Calculated properties

vdW-DF-C09 run on Ga4AgAu3Sr2 (P-4m2), neutral Sr vacancy, 30-atom simulation cell finished: electronic DOS in a window of about ±0.4 eV centered on the Fermi energy = 0.447 states/eV per atom
BEEF-vdW run on ZnAg7Au3 (P3), Cu dopant on an Au site, substituted fraction x = 1/9 (remark: doubtful) finished: electronic DOS in a window of about ±0.4 eV centered on the Fermi energy = 0.254 states/eV per atom
rVV10 run on GaSe2 (P-1), two-dimensional (2D) nanosheet, 4 ML (remark: doubtful) finished: harmonic mean of the directional hole effective masses = 1.770 mₑ
r²SCAN run on Y2Pd6B (P4/mmm), neutral Pd vacancy (14-fold site), 36-atom cell, from the pure elements finished: energy of formation = 0.9 eV
r2SCAN+SOC run on Zn3AuSr (I4mm), (100) face, 6.4 Å thin film (remark: doubtful) finished: electronic DOS in a window of about ±0.2 eV centered on the Fermi energy = 0.489 states/eV per atom
r2SCAN+rVV10 run on Tl2PdF6 (P-3m1), Pb dopant on a Tl site, substituted fraction x = 1/6 finished: total magnetic moment per cell = 1 Bohr magnetons, highest spin magnetic moment among all atomic sites = 0.221 Bohr magnetons
HSE06 run on SnGe2Si3N8 (R3m), neutral antisite Ge on the Si sublattice, 28-atom simulation cell finished: calculated largest energy gap near the Fermi level = 3.815 eV, calculated E_LUMO − E_HOMO = 3.815 eV
PET-MAD-S 1.6 (machine-learned potential) run on SnAgF6 (P-1), neutral F vacancy (site 3 of 3), supercell size: 32 atoms, reference: pure elements finished: energy of formation = 2.1 eV
BEEF-vdW run on Pt2MoSi3 (Pmc21), Sn dopant on a Si site (next to 1 Mo, 5 Pt and 2 Si), substituted fraction x = 1/12 finished: electronic DOS in a window of about ±0.4 eV centered on the Fermi energy = 0.241 states/eV per atom
r2SCAN+D3(BJ) run on Sn2Hf3S7Se3 (P3m1), As dopant on a Se site (site 3 of 3), substituted fraction x = 1/9 (remark: doubtful: the moment doesn't fit the electron count, so bands are partly filled on this k-mesh) finished: total magnetic moment per cell = 0.750 Bohr magnetons, highest spin magnetic moment among all atomic sites = 0.189 Bohr magnetons
rSCAN run on RhAsP (P21) (remark: doubtful: it includes the strain energy of another functional's geometry) finished: ΔHf = -0.6 eV atom⁻¹
r²SCAN run on NaRb2As (P63/mmc), Sn dopant on an As site, substituted fraction x = 1/8 finished: lattice parameter along the a axis = 5.501 Å, unit cell dimension c = 11.27 Å, average nearest-neighbor distance at the 3-coordinate dopant site = 3.297 Å, ΔV_atom/V_atom = 2.800 %
MS-PBEl run on CoZr2Si (Pmc21) finished: electronic DOS in a window of about ±0.2 eV centered on the Fermi energy = 0.948 states/eV per atom
LDA run on SnCl2 (C2/m), sheet, 2 layers finished: energy of cleavage = 0.3 J/m²
LDA (VWN) run on Ni8Co3 (C2/m) finished: net magnetic moment μ = 0.9 μB per atom
TASK run on Zn3Ag4Zr2 (Fmmm), (001) face, 6.7 Å thin film finished: E_vac − EF = 4.0 eV